Calculated properties

Si: silicon with 4 H added, structure e5acfa by PBEsol -> total energy change from the initial state -2.82 eV